Q: What does HSE06-D3(BJ)//r2SCAN+rVV10 give for the reaction MoO2Cl2 → MoO2Cl* + Cl* at a full inhibitor layer of aniline (bound by aniline + OH* → C6H6N* + H2O; 3.6 per nm²), less one molecule per cell, on wurtzite CoO(0001) with 5.7 bridging OH per nm² (a model of cobalt's native oxide) (1.40 nm² cell) (remark: not checked against measurements; other bonds change too)?
A: The ΔE_r for forming the adsorbed products from the non-interacting reactants is -3.47 eV.

Q: What does optB88-vdW//r2SCAN+rVV10 give for the reaction Ru(PhEt)(Et-chd) → Ru(PhEt)* + Et-chd (Ru(PhEt)(Et-chd) = (1-ethyl-1,4-cyclohexadiene)(ethylbenzene)ruthenium) on amorphous Si2N2O surface terminated with 1.7 NH2, 3.4 OH and 3.4 NH groups per nm² (1.18 nm² of surface per supercell) (remark: not checked against measurements; its edge-sharing tetrahedra may be unusually reactive; one patch of a glass that a learned potential made; the slab has a lower form)?
A: The net reaction energy with reactants and products at infinite separation is 1.56 eV.

Q: What does rev-vdW-DF2//r2SCAN+rVV10 give for the reaction [C2H3O2]* + Ru(PhEt)(Et-chd) → [C2H3O2]Ru(PhEt)* + Et-chd (Ru(PhEt)(Et-chd) = (1-ethyl-1,4-cyclohexadiene)(ethylbenzene)ruthenium) at a full inhibitor layer of acetic acid (bound by AcOH → C2H3O2* + ½ H2; 6.7 per nm²), less one molecule per cell, on bare Cu(111) slab (1.48 nm² of surface per supercell) (remark: not checked against measurements)?
A: The net reaction energy with reactants and products at infinite separation is 1.66 eV.

Q: What does r2SCAN+rVV10 give for the reaction Mo(MeCp)(CO)2(NO) → Mo(CO)2(NO)* + MeCp* (Mo(MeCp)(CO)2(NO) = dicarbonyl(methylcyclopentadienyl)(nitrosyl)molybdenum) on a-MoO3 surface (4.1 OH nm⁻²) representing the native oxide of molybdenum (1.46 nm² of surface per supercell) (remark: not checked against measurements; a structure isn't fully relaxed; one patch of a glass that a learned potential made; other bonds change too)?
A: The ΔE_r for forming the adsorbed products from the non-interacting reactants is -0.82 eV.

Q: What does r2SCAN+rVV10 give for the reaction WOCl4 → WOCl3* + Cl* at a full inhibitor layer of aniline (bound by aniline + OH* → C6H6N* + H2O; 4.5 per nm²), less one molecule per cell, on amorphous Al2O3 with 7.2 OH per nm² (1.11 nm² cell) (remark: not checked against measurements; one patch of a glass that a learned potential made; the slab has a lower form)?
A: The ΔE_r for forming the adsorbed products from the non-interacting reactants is 1.17 eV.

Q: What does r2SCAN+rVV10 give for the reaction N-H* + MoF6 → N-MoF5* + HF on TiN(111) surface with 1 ML of NH at the lattice positions of the next N layer (0.93 nm² of surface per supercell) (remark: not checked against measurements)?
A: The ΔE_r for forming the adsorbed products from the non-interacting reactants is -2.00 eV, the net reaction energy with reactants and products at infinite separation is -1.34 eV and the E_des of the gaseous product is 0.66 eV.

Q: What does rev-vdW-DF2//r2SCAN+rVV10 give for the reaction MoO2(acac)2 → MoO(acac)2* + O* (MoO2(acac)2 = bis(acetylacetonato)dioxomolybdenum) on bare Ru(0001) (1.57 nm² cell) (remark: not checked against measurements; other bonds change too)?
A: The ΔE_r for forming the adsorbed products from the non-interacting reactants is -3.26 eV.

Q: What does HSE06-D3(BJ)//r2SCAN+rVV10 give for the reaction Hf(NO3)4 → Hf(NO3)3* + NO3* at a full inhibitor layer of acetic acid (bound by AcOH + OH* → C2H3O2* + H2O; 6.7 per nm²) on amorphous HfO2 with 6.7 OH per 100 Å² of surface (1.19 nm² of surface per supercell) (remark: not checked against measurements; a surface atom is drawn up, over an unknown barrier; one patch of a glass that a learned potential made)?
A: The ΔE_r for forming the adsorbed products from the non-interacting reactants is 0.76 eV.

Task: estimate the HSE06-D3(BJ)//r2SCAN+rVV10 result for the reaction O-H* + MoOCl4 → O-MoCl4(OH)* on hydroxylated rutile SnO2(110), with 4.7 terminal OH and 4.7 bridging OH per nm² (1.29 nm² cell) (remark: not checked against measurements; other bonds change too; sensitive to the slab's thickness).
Answer: ΔE_r for forming the adsorbed products from the non-interacting reactants -0.54 eV

Task: estimate the r2SCAN+rVV10 result for the reaction N-H* + Ni(dmap)2 → N-Ni(dmap)* + Hdmap (Ni(dmap)2 = bis(1-dimethylamino-2-propoxo)nickel) on amorphous Si3N4 with 4.3 NH2 and 4.3 NH per nm² (2.33 nm² cell) (remark: not checked against measurements; a structure isn't fully relaxed; its edge-sharing tetrahedra may be unusually reactive; one patch of a glass that a learned potential made; the slab has a lower form).
Answer: ΔE_r for forming the adsorbed products from the non-interacting reactants -0.08 eV and E_des of the gaseous product 0.99 eV

Task: estimate the rev-vdW-DF2//r2SCAN+rVV10 result for the reaction [C4H9O3P]H* + MoO2Cl2 → [C4H9O3P]MoOCl2(OH)* at a full inhibitor layer of butylphosphonic acid (bound by BuPO3H2 → PC4H10O3* + ½ H2; 5.4 per nm²), less one molecule per cell, on bare Co(0001) slab (1.47 nm² of surface per supercell) (remark: not checked against measurements).
Answer: ΔE_r for forming the adsorbed products from the non-interacting reactants -0.90 eV

Q: What does rev-vdW-DF2//r2SCAN+rVV10 give for the reaction C8H18O3P* + H2O → OctPO3H2 + OH* at a full inhibitor layer of octylphosphonic acid (bound by OctPO3H2 + OH* → PC8H18O3* + H2O; 4.1 per nm²) on amorphous SiO2 with 4.1 OH per 100 Å² of surface (1.45 nm² of surface per supercell) (remark: r2SCAN+rVV10 missed its lab check on layers' densities and losses; one patch of a glass that a learned potential made; the reference surface relaxed to a lower form; the slab has a lower form)?
A: The ΔE_r for forming the adsorbed products from the non-interacting reactants is -0.40 eV, the net reaction energy with reactants and products at infinite separation is 0.90 eV and the E_des of the gaseous product is 1.30 eV.

Task: estimate the optB88-vdW//r2SCAN+rVV10 result for the reaction Zr(NMe2)4 → C8H23N4Zr* + H* (by C-H scission; Zr(NMe2)4 = tetrakis(dimethylamido)zirconium) at a full inhibitor layer of aniline (bound by aniline → C6H6N* + ½ H2; 2.7 per nm²) on bare W(110) slab (1.48 nm² of surface per supercell) (remark: not checked against measurements; a product has no bond to the surface, and might desorb).
Answer: ΔE_r for forming the adsorbed products from the non-interacting reactants -0.42 eV

Q: What does HSE06-D3(BJ)//r2SCAN+rVV10 give for the reaction Ru(dmbd)(CO)2* + H2 → RuH(CO)2(dmbd·H)* on hydroxylated monoclinic ZrO2(-111), with 4.5 bridging OH per nm², carrying the product of Ru(dmbd)(CO)3 → Ru(dmbd)(CO)2* + CO (1.33 nm² of surface per supercell) (remark: not checked against measurements)?
A: The ΔE_r for forming the adsorbed products from the non-interacting reactants is 0.35 eV.

Task: estimate the r2SCAN+rVV10 result for the reaction N-H* + MoO2Cl2 → N-MoO2Cl* + HCl on Si(100)-(2×1):NH2,H (one pair per dimer, NH2 confined to one side of the dimer row) (1.18 nm² of surface per supercell) (remark: not checked against measurements).
Answer: net reaction energy with reactants and products at infinite separation -0.01 eV

Q: What does rev-vdW-DF2//r2SCAN+rVV10 give for the reaction PH2(tBu) → PH(tBu)* + H* (PH2(tBu) = (tert-butyl)phosphine) on Si0.5Ge0.5(100)-(2×1) slab with one H adsorbed on each atom of the surface dimers (1.22 nm² of surface per supercell) (remark: not checked against measurements; one random arrangement of the alloy)?
A: The ΔE_r for forming the adsorbed products from the non-interacting reactants is -0.40 eV.

Task: estimate the r2SCAN+rVV10 result for the reaction O-H* + MoO2Cl2 → O-MoO2Cl* + HCl at a full inhibitor layer of 3-hexyne (bound by hexyne + H* → C6H11*; 2.7 per nm²), less one molecule per cell, on amorphous WO3 with 4.1 OH per nm² (a model of tungsten's native oxide) (1.46 nm² cell) (remark: not checked against measurements; one patch of a glass that a learned potential made).
Answer: ΔE_r for forming the adsorbed products from the non-interacting reactants -0.19 eV and net reaction energy with reactants and products at infinite separation 0.17 eV

Q: What does optB88-vdW//r2SCAN+rVV10 give for the reaction B2H6 → B2H5* + H* (with further changes of bonds) on Ge(100)-(2×1), with one H on each dimer atom (1.28 nm² cell) (remark: not checked against measurements; other bonds change too)?
A: The ΔE_r for forming the adsorbed products from the non-interacting reactants is 1.32 eV.

Q: What does rev-vdW-DF2//r2SCAN+rVV10 give for the reaction O-H* + RuO4 → O-RuO3(OH)* on hydroxylated hexagonal La2O3(0001), with 10.0 OH per nm² (1.20 nm² cell) (remark: not checked against measurements; the slab has a lower form; the surface has many forms, and lower ones may exist)?
A: The reaction energy to the adsorbed products relative to the separated reactants (annealed surface) is -0.51 eV.

Task: estimate the r2SCAN+rVV10 result for the reaction C4H10O3P* + H2O → BuPO3H2 + OH* at a full inhibitor layer of butylphosphonic acid (bound by BuPO3H2 → PC4H10O3* + ½ H2; 5.2 per nm²) on clean distorted cubic-phase TaN(100) (1.54 nm² of surface per supercell) (remark: this method missed its lab check on layers' densities and losses; a structure isn't fully relaxed; other bonds change too; the ideal slab's distortion is peculiar to this cell; the reference surface relaxed to a lower form).
Answer: net reaction energy with reactants and products at infinite separation 2.60 eV and E_des of the gaseous product 2.66 eV